formula	symmetry	case	functional	result
cubic Co₇Hf₄Ge₆	Im-3m	-	r²SCAN+rVV10	electronic DOS in a window of about ±0.4 eV centered on the Fermi energy 0.485 states/eV per atom
tetragonal Ga₂Rh₂Y	P4/nmm	-	r²SCAN	unit-cell edge length a 4.236 Å; cell parameter along the c axis 9.884 Å; ρ 8.132 g cm⁻³; mean distance to the closest neighbouring atom 2.587 Å; smallest interatomic separation 2.424 Å
Zn₄RhIrSi₂	-	(11-20)-oriented film, around 8 angstroms thick, outermost iridium swapped out for ruthenium	PBEsol	mean distance to the closest neighbouring atom 2.417 Å; thickness t measured between outermost atomic centres 6.095 Å; substituent–host NN distance in the slab 2.239 Å
Be17Zr2	R-3m	Na substituting for Zr, 1 in 4	r²SCAN+rVV10	electronic DOS in a window of about ±0.4 eV centered on the Fermi energy 0.167 states/eV per atom